Computed values

| Formula | Symmetry | Case | Theory | Remark | Result |
|---|---|---|---|---|---|
| K3HoV2O8 | P-3m1 | holes | hybrid DFT (HSE06) | - | 300 K Seebeck coefficient when doped to 1e+18 carriers per cubic centimeter 760 μV K⁻¹; 300 K Seebeck coefficient when doped to 1e+19 carriers per cubic centimeter 562 μV K⁻¹; 300 K Seebeck coefficient when doped to 1e+20 carriers per cubic centimeter 364 μV K⁻¹; 300 K Seebeck coefficient when doped to 1e+21 carriers per cubic centimeter 172 μV K⁻¹ |
| Ag$_{2}$HgSnS$_{4}$ | I$\bar{4}$2m, tetragonal | conduction-band electrons | HSE06 with spin–orbit coupling | - | 300 K Seebeck coefficient when doped to 1e+18 carriers per cubic centimeter -241 μV K⁻¹; 300 K Seebeck coefficient when doped to 1e+19 carriers per cubic centimeter -88 μV K⁻¹; 300 K Seebeck coefficient when doped to 1e+20 carriers per cubic centimeter -26 μV K⁻¹ |
| chalcopyrite In$_{0.5}$Ga$_{0.5}$Sb | - | p-type transport | r2SCAN with spin–orbit coupling | The undoped crystal's own electrons and holes change the coefficient by 10 μV/K or more up to 10¹⁸ per cm³ at 300 K, up to 10¹⁹ at 600 K and up to 10¹⁹ at 900 K, and the second set's often at heavier doping and lower temperature too. Those values, of which some even have their sign reversed, hang on the gap, and on giving electrons and holes the same relaxation time. r2SCAN usually makes a gap too narrow. HSE06 gives these bands a gap of 0.39 eV | 300 K Seebeck coefficient when doped to 1e+18 carriers per cubic centimeter 228 μV K⁻¹; 300 K Seebeck coefficient when doped to 1e+19 carriers per cubic centimeter 198 μV K⁻¹; 300 K Seebeck coefficient when doped to 1e+20 carriers per cubic centimeter 68 μV K⁻¹ |
| SrTi(BO$_{3}$)$_{2}$ | R$\bar{3}$, rhombohedral | p-type transport | HSE06 with spin–orbit coupling | - | 300 K Seebeck coefficient when doped to 1e+18 carriers per cubic centimeter 706 μV K⁻¹; 300 K Seebeck coefficient when doped to 1e+19 carriers per cubic centimeter 508 μV K⁻¹; 300 K Seebeck coefficient when doped to 1e+20 carriers per cubic centimeter 313 μV K⁻¹; 300 K Seebeck coefficient when doped to 1e+21 carriers per cubic centimeter 144 μV K⁻¹ |